Within PBEsol on HSE06 geometries, a Si$_{Ga}$-Mn$_{Ga}$ pair in alpha-GaN (charge 0, spin 5/2, about Cs symmetry, nucleus: Mn with 4 N at 2.07 to 2.13 Å, part of the defect and with the most spin) (remark: transition-metal guests' couplings missed their lab check; the orbital term is left out, and may be large) is found to have an isotropic ⁵⁵Mn hyperfine coupling a of -85.1 MHz and an axial ⁵⁵Mn hyperfine coupling b (A∥ = a + 2b) of -0.84 MHz.
Within DD-PBE0 on HSE06 geometries, Mn on Ti's site in tetragonal SrTiO3 (I4/mcm) (charge 0, spin 3/2, about C1 symmetry, nucleus: Mn with 6 O at 1.86 to 1.96 Å, part of the defect and with the most spin) (remark: transition-metal guests' couplings missed their lab check; some of the distortion may be the host's own; its structure isn't quite that of the measured centre; the orbital term is left out, and may be large) is found to have an isotropic ⁵⁵Mn hyperfine coupling a of -125 MHz and an axial ⁵⁵Mn hyperfine coupling b (A∥ = a + 2b) of 0.87 MHz.